Calculated properties

When a Cl atom (bonded to Al, and to Ir of the surface) of intact adsorbed AlCl3 on Ir(111), with a quarter layer of O in fcc hollows (2×2) (coverage 0.98 per nm²) is calculated with r²SCAN ΔSCF on r²SCAN+rVV10 geometries (remark: its lab check passed, but had no case like this), the core-level Cl 2p3/2 binding energy (from the Fermi level, calibrated to one measured line) is 198.49 eV. When a C atom (bonded to 3 H and Si; one of 3 alike) of intact adsorbed SiMe3(OEt) on non-crystalline HfO₂ carrying 6.7 OH per nm² of surface (coverage 0.84 per nm²) is calculated with HSE06 ΔSCF on r²SCAN+rVV10 geometries (remark: not checked against measurements; one small patch, and a learned potential made the glass), the core-level C 1s binding-energy shift (relative to C bonded to 3 H and Si in gaseous SiMe3(OEt)) is -0.96 eV.